DFT results

* ordered In$_{0.6}$Al$_{0.4}$As$_{0.2}$Sb$_{0.8}$ (space group No. 119), (100) surface, 6.7 Å film: HSE06 surface energy per unit area 0.52 J/m²
* MgScNi (space group No. 189), (10$\bar{1}$0) surface, 18.2 Å film: MACE-MPA-0 (machine-learned potential) surface energy per unit area 1.13 J/m²
* BaCu$_{4}$As$_{2}$ (space group No. 166), (10$\bar{1}$0) surface, 3.6 Å film: HSE06 (remark: doubtful: it includes the strain energy of another functional's geometry) surface energy per unit area 0.91 J/m²
* La$_{2}$Rh (space group No. 166), (11$\bar{2}$0) surface, 6.4 Å film: optPBE-vdW (remark: doubtful: it includes the strain energy of another functional's geometry) surface energy per unit area 0.96 J/m²
* LaPdAuSn2 (space group P21/m), (010) surface, 4.6 Å film: PBEsol surface energy per unit area 0.98 J/m²
* Ag$_{8}$Cu (space group No. 148), (0001) surface, 6.9 Å film: MEAM (force field) surface energy per unit area 0.84 J/m²
* BaGa$_{2}$Ge$_{2}$ (space group No. 164), (10$\bar{1}$1) surface, 13.4 Å film: LDA (remark: doubtful: it includes the strain energy of another functional's geometry) surface energy per unit area 0.51 J/m²
* LiMgCl$_{2}$Br (space group No. 11), (010) surface, 11.3 Å film: r2SCAN+D3(BJ) surface energy per unit area 0.39 J/m²
* Ca3InO (space group P63/mmc), (11-20) surface, 13.7 Å film: HISS (remark: doubtful: it includes the strain energy of another functional's geometry) surface energy per unit area 0.87 J/m²
* Au$_{5}$Ag$_{4}$ (space group No. 139), (100) surface, 13.0 Å film: EAM (force field) surface energy per unit area 1.16 J/m²
* MgWRh$_{2}$ (space group No. 123), (110) surface, 8.1 Å film: r2SCAN surface energy per unit area 2.14 J/m²
* TiNi2Cu (space group Pmmn), (100) surface, 8.3 Å film: AM05 (remark: doubtful: it includes the strain energy of another functional's geometry) surface energy per unit area 2.40 J/m²
* HfZr$_{2}$MoC$_{4}$ (space group No. 160), (11$\bar{2}$0) surface, 6.5 Å film: HSE06 (remark: doubtful: it includes the strain energy of another functional's geometry) surface energy per unit area 3.15 J/m²
* La$_{2}$ZnIn (space group No. 123), (110) surface, 8.0 Å film: vdW-DF2 (remark: doubtful: it includes the strain energy of another functional's geometry) surface energy per unit area 0.65 J/m²
* Y$_{6}$Bi$_{5}$Te (space group No. 12), (010) surface, 13.2 Å film: HISS (remark: doubtful: it includes the strain energy of another functional's geometry) surface energy per unit area 1.12 J/m²
* strontium zirconium selenide (SrZrSe$_{3}$) (space group No. 62), (010) surface, 7.9 Å film: r2SCAN+D3(BJ) (remark: doubtful: it includes the strain energy of another functional's geometry) surface energy per unit area 0.73 J/m²